Si₄C (No. 12), 6 GPa | Tersoff (force field) (remark: doubtful: it relaxed to a cell whose proportions differ from the given one's by over 8%) | volume per atom: 14.9 Å3/atom
Cd₃SiGe₂N₆ (No. 12) | DFT-LDA | formation energy: -0.11 eV/atom